{"compound": "an O vacancy with added 2 F near the interface of amorphous Al2O3 on amorphous SiO2", "system": "0.6 Å into the amorphous Al2O3 from interface 1", "method": "HSE06", "remark": "one site in one model; shallow levels aren't counted", "thermodynamically stable charge state for all Fermi levels in the gap of amorphous Al2O3 [e]": 0.00}